Computed values

At the r²SCAN+rVV10 level, beta-BeO shows a calculated minimum vertical band gap of 8.043 eV. Experimentally, BeO (P63mc) has a band gap of 10.6 eV.

At the HSE06 level, Zn3Mg3S2Te3Se [Cm] (uniaxial strain ∥ [010]: -1%) shows a calculated minimum vertical band gap of 2.391 eV.

At the HSEsol level, AlAg2BSe4 [I-4] shows a calculated minimum vertical band gap of 2.299 eV.

According to PBEsol0+SOC, ordered MgS0.5Te0.5 [P3m1] has a calculated minimum vertical band gap of 2.598 eV.